Computed values

amorphous SiO2 surface bearing 4.1 OH groups per nm², reaction O-[C5H13O2Si]* + HfI4 → O-HfI3* + [C5H13O2Si]I at a full inhibitor layer of trimethoxy(propyl)silane (bound by Si(nPr)(OMe)3 + H* → SiC5H13O2* + CH4O; 2.8 per nm²), less one molecule per cell,, surface cell area 1.45 nm², p = 10 Pa; transition-state theory on rev-vdW-DF2//r²SCAN+rVV10 (remark: not checked against measurements; one patch of a glass that a learned potential made; the slab has a lower form; with estimated vibrations); log10 of the net turnover frequency in s⁻¹ at 150 °C, neglecting competing reactions: -12.7; log10 of the net turnover frequency in s⁻¹ at 250 °C, neglecting competing reactions: -10.4; log10 of the net turnover frequency in s⁻¹ at 350 °C, neglecting competing reactions: -8.9